Calculated properties

r2SCAN predicts that KAuGa in #198 has a ρ_calc of 5.98 g/cm³, an energy relative to the most stable decomposition products of 3 meV/atom, a cohesive energy of 2.72 eV/atom and a D(EF) of 0.33 per eV per atom.
r2SCAN+rVV10 with HSE06 band edges gives HgCdO₂(010) grown on MoSe₂(0001) a valence band offset of HgCdO₂ with respect to MoSe₂ of -0.572 eV and a conduction band offset of HgCdO₂ with respect to MoSe₂ of -0.123 eV.
r2SCAN+rVV10 gives BP(110) grown on InGaP₂(112) [zincblende (110)] an ideal work of separation of 1.65 J/m^2, a shortest interfacial contact distance of 1.96 Å and an interface dipole potential step ΔV of 0.820 eV.
HSE06+SOC predicts that an In₀.₁₈₇₅Al₀.₅₆₂₅Ga₀.₂₅N/Ga₀.₈₁₂₅Al₀.₁₈₇₅N heterostructure, pseudomorphic on GaN(0001) (remark: this method failed a lab check: barrier for holes) has a valence band offset of In0.1875Al0.5625Ga0.25N with respect to Ga0.8125Al0.1875N of -0.0358 eV.
r2SCAN+rVV10 with HSE06 band edges gives Pd₂Si(10-10) on an YNiSb(110) substrate (remark: this method failed a lab check: a barrier's change between two metals on one substrate) an n-type Schottky barrier of 0.224 eV and a p-type Schottky barrier of 0.176 eV.
r2SCAN gives the Ti₈W₇ (301) surface in #136 a vacuum work function of 3.75 eV.
r2SCAN+rVV10 predicts that Pna21 CdP2(010) on Aea2 Si2CN4(100) has an ideal work of separation of 0.555 J/m^2, a shortest interfacial contact distance of 2.21 Å and an interface dipole potential step ΔV of -0.227 eV.
HSE06+SOC gives a GaAs/In₀.₂₅Al₀.₅Ga₀.₂₅As₀.₁₈₇₅P₀.₈₁₂₅ heterostructure, pseudomorphic on GaAs(001) a conduction band offset of In₀.₂₅Al₀.₅Ga₀.₂₅As₀.₁₈₇₅P₀.₈₁₂₅ with respect to GaAs of 0.0991 eV, a valence band offset of GaAs with respect to In₀.₂₅Al₀.₅Ga₀.₂₅As₀.₁₈₇₅P₀.₈₁₂₅ of 0.601 eV, a theoretical bandgap of GaAs of 1.30 eV and a theoretical bandgap of In₀.₂₅Al₀.₅Ga₀.₂₅As₀.₁₈₇₅P₀.₈₁₂₅ of 2.00 eV.